{"formula": "HfO₄Si", "sg": "I4₁/amd", "case": "complex formed by phosphorus incorporated on the silicon sublattice and a silicon monovacancy, charge 0, spin 1/2, about C1 symmetry, nucleus: Hf with 8 O at 1.94 to 2.39 Å, 4.29 Å from the atom with the most spin", "xc": "HSE", "remark": "the isotropic part lacks core polarization", "A_iso(¹⁷⁷Hf) [MHz]": 6.08, "axial part (A∥ − A_iso)/2 of the ¹⁷⁷Hf hyperfine tensor [MHz]": 0.60}
{"formula": "HfO2", "sg": "Pca21", "case": "C on O's site next to Si on Hf's site, charge -1, spin 1/2, on the O site with 4 Hf at a mean 2.18 Å, about C1 symmetry, nucleus: Hf with 6 O at 2.05 to 2.29 Å and 1 C at 2.42 Å, 2.42 Å from the atom with the most spin", "xc": "HSE", "remark": "this charge is never the stable one; the electron may be partly the host's own; the isotropic part lacks core polarization", "A_iso(¹⁷⁷Hf) [MHz]": -13.1, "axial part (A∥ − A_iso)/2 of the ¹⁷⁷Hf hyperfine tensor [MHz]": 0.94}
{"formula": "ordered Hf₀.₅Zr₀.₅O₂", "sg": "Pc", "case": "chromium incorporated on the hafnium sublattice, polar orthorhombic phase, Hf and Zr in alternate (001) planes, charge 0, spin 1, about C1 symmetry, nucleus: Hf with 7 O at 2.03 to 2.40 Å, 3.48 Å from the atom with the most spin", "xc": "r²SCAN on HSE06 geometries", "remark": "hardly checked against measurements for such a metal; the isotropic part lacks core polarization", "A_iso(¹⁷⁷Hf) [MHz]": 1.53, "axial part (A∥ − A_iso)/2 of the ¹⁷⁷Hf hyperfine tensor [MHz]": 0.14}
{"formula": "wurtzite AlN", "case": "complex formed by hafnium incorporated on the aluminum sublattice and a nitrogen monovacancy, charge 0, spin 1, about Cs symmetry, nucleus: Hf with 4 N at 2.07 to 2.90 Å, part of the defect and with the most spin", "xc": "DD-PBE0 on HSE06 geometries", "remark": "hardly checked against measurements for such a metal; the orbital term is left out, and may be large; the isotropic part lacks core polarization", "A_iso(¹⁷⁷Hf) [MHz]": 20.8, "axial part (A∥ − A_iso)/2 of the ¹⁷⁷Hf hyperfine tensor [MHz]": 7.46}